Calculated properties

According to HSE06 ΔSCF on r2SCAN+rVV10 geometries, a surface Hf atom (bonded to 5 O and F, and to C of the adsorbate; 3.3 Å below the adsorbate-free surface's top heavy atom) beside intact adsorbed AlEt3 on am-HfO₂ with a surface F concentration of 6.7 at./nm² (adsorption density 0.84 nm⁻²) (remark: its lab check passed, but had no case like this; one small patch, and a learned potential made the glass; the surface is metastable, as it has a lower form; less sure for a transition metal in a compound) has a ΔEB(Hf 4f7/2) relative to the substrate line of 0.79 eV.
According to TASK, H_i near the Si₃N₄/GaN interface, both polar faces of GaN (in the GaN layer, 2.3 Å from its Ga-polar (0001) boundary with Si₃N₄ (interface 1), +1 state bonded to 1 N, -1 state to 2 Ga) (remark: one site in one model; the same calculation in HSE06 missed its lab check) has an Et − Ev (+1/-1), GaN of 2.39 eV.
At the r2SCAN+rVV10 on r2SCAN geometries level, the recoil ejection of F from the surface of initially clean Mo(110) with 10.7 F atoms added per nm² (F recoil perpendicular to and away from the surface, outermost site, 2 F–Mo surface bonds, cell area 0.84 nm², 0 K) (remark: the same calculation in r2SCAN missed its lab check on differences between elements' cohesive energies) shows an energy to remove a neutral F atom to infinity without relaxation of 5.32 eV.
According to PBEsol on HSE06 geometries, a substitutional Sc dopant in diamond (C) (charge 0, spin 1/2, about Cs symmetry, nucleus: C with 4 C at 1.49 to 1.58 Å and 1 Sc at 2.45 Å, 1.49 Å from the atom with the most spin, mean of 4 alike) has an A_iso(¹³C) of -8.24 MHz, a ¹³C anisotropic hyperfine parameter b (A∥ = a + 2b) of 1.56 MHz and a local spin population from Voronoi analysis of 0.008 electrons.
According to r²SCAN, a complex of As replacing Si and Cl replacing C in 4H-SiC (4H polytype, charge 0, Cs symmetry, atom: the defect's Cl, with 3 Si as neighbours) has an on-site IFC along the stiffest principal axis (rest of the lattice fixed) of 12.1 eV/Å², an on-site IFC (intermediate axis, other atoms fixed) of 11.6 eV/Å² and an on-site force constant along the softest direction (all other atoms fixed) of 7.58 eV/Å².
According to r²SCAN, an O atom (bonded to 1 In, 1 Ga and 1 Zn; to 1 In, 2 Ga and 1 Zn without the defect; 3.26 Å from the defect) at an O vacancy holding one H (charge -1; as H on metal; the missing O was bonded to 1 In, 1 Ga and 1 Zn; nearest metals Zn at 1.7 Å, Ga at 1.9 Å, In at 2.6 Å, Ga at 3.0 Å and Ga at 3.4 Å) in a-InGaZnO (In:Ga:Zn = 1:2:1) (remark: such values missed their lab check; a learned potential made the glass; it may ionize in a larger cell; metals trap two of the electrons, and in HSE06 such forms are almost never as stable as charge +1) has a C_Q(¹⁷O) of 4.93 MHz and an asymmetry parameter of the nuclear quadrupole interaction of 0.78.
At the harmonic transition-state theory on rev-vdW-DF2 level, the reaction CCC* → C2* + C* on Ru(10-15) precovered with 14.8 O per nm² (1.35 nm² cell) (remark: this method missed its lab check on clean surfaces' barriers; the surface itself rearranges; the layer rearranges into a higher form than its reference, and a lower one may exist; the search may have missed a lower arrangement of the layer; only an estimate, as no saddle converged) shows a log10 k_fwd (s⁻¹) at 200 °C of 7.3, a log10 k_fwd (s⁻¹) at 300 °C of 8.3, a log10 k_fwd (s⁻¹) at 400 °C of 9.0 and a log10 of the backward rate constant in site⁻¹ s⁻¹ at 300 °C and unit coverages of 3.5.
At the rev-vdW-DF2 level, an ordered monolayer of the alkene C12H7F17 (Si-H* + R-CH=CH2 → Si-CH2CH2R*, R = 1H,1H,2H,2H-perfluorodecyl) on Si(110), with one H on each top Si atom (3.19 molecules per nm², 2 per cell) (remark: this kind of calculation missed its lab check; such tilts were far too large) shows an avg. tail tilt vs. surface normal of 36.5 °.
According to ωB97X-D3(BJ), the gas-phase oxidative addition Ru(Me-amd)2(CO) + CH4 → RuH(Me-amd)2(CH3)(CO) (Me-amd: N,N'-dimethylacetamidinate) (remark: a species has a lower, rearranged form; the path may end in a higher isomer of the product) has a Ru Hirshfeld charge (product) of 0.48 e.
At the r²SCAN level, TaAl3 (I4/mmm) (D022 structure, in shear on (001) along [010], other stresses relaxed) shows a stored elastic energy under 21% shear deformation of 211.4 meV atom⁻¹.
According to finite-field PBEsol, those unreacted O-H bonds that were held in place (1 per cell) around the step (O)2Hf(NEtMe)2* + H2O → (O)2Hf(NEtMe)(OH)* + HNEtMe (earlier: Hf(NEtMe)4 binds at O-H and loses NEtMe as HNEtMe, then the grafted group loses NEtMe as HNEtMe to another O-H) on amorphous SiO2 with 4.1 OH per nm² (1.5 nm² cell) (remark: not checked against measurements; one small patch, and a learned potential made the glass; the product may have lower forms; each bond is taken as a local mode) has a total IR intensity of their stretching modes after the reaction step (electric field normal to the surface) of 1 km/mol.
At the harmonic transition-state theory on rev-vdW-DF2 level, the reaction Ir(acac)(CO)2* → Ir(acac)(CO)* + CO* on Ir(111) precovered with 23.0 B per nm² (1.61 nm² cell, acac: acetylacetonate) (remark: this method missed its lab check on clean surfaces' barriers; the layer has a lower arrangement that the search missed; the barrier may be far too high, as the path may not begin at the reactant's lowest pose; the surface itself rearranges; the search may have missed a lower arrangement of the layer; may be too fast, as any rise to the separated fragments isn't counted) shows a log10 k_fwd (s⁻¹) at 200 °C of 6.8, a log10 k_fwd (s⁻¹) at 300 °C of 8.1, a log10 k_fwd (s⁻¹) at 400 °C of 9.1 and a log10 of the reactive sticking coefficient at 300 °C of 0.0.